{"compound": "monoclinic AuPS2", "space_group": "Pm", "method": "r2SCAN+D3(BJ)", "electron band mass [mₑ]": 0.35}
{"compound": "trigonal PbB2O3F2", "space_group": "P31m", "method": "rev-vdW-DF2", "electron band mass [mₑ]": 0.98}
{"compound": "rhombohedral VSr3PO8", "space_group": "R3m", "method": "r2SCAN", "remark": "doubtful", "electron band mass [mₑ]": 5.88}
{"compound": "triclinic SnRbCl2I", "space_group": "P-1", "method": "r2SCAN+SOC", "remark": "doubtful", "electron band mass [mₑ]": 0.32}
{"compound": "trigonal InSiTe3", "space_group": "P-31m", "system": "2D slab, layer count 1", "method": "HSE06+D3", "electron band mass [mₑ]": 0.34}
{"compound": "Ti2Fe3Sb2", "space_group": "R3m", "method": "HSE06", "remark": "doubtful", "electron band mass [mₑ]": 0.95}
{"compound": "cubic GaAuZr", "space_group": "F-43m", "method": "WC", "electron band mass [mₑ]": 0.35}
{"compound": "triclinic In2AlSe3", "space_group": "P1", "system": "2D slab, layer count 1", "method": "rev-vdW-DF2", "electron band mass [mₑ]": 0.20}
{"compound": "orthorhombic SnPbTe2", "space_group": "Amm2", "system": "2D slab, 3-layer-thick film", "method": "rev-vdW-DF2", "electron band mass [mₑ]": 0.10}
{"compound": "monoclinic AuCsTeSe2", "space_group": "C2/c", "method": "LDA", "electron band mass [mₑ]": 0.40}
{"compound": "rhombohedral Al2ScYN4", "space_group": "R3m", "method": "r2SCAN", "electron band mass [mₑ]": 0.35}
{"compound": "tetragonal Al2SrTe4", "space_group": "P4/nbm", "method": "BLYP", "electron band mass [mₑ]": 0.28}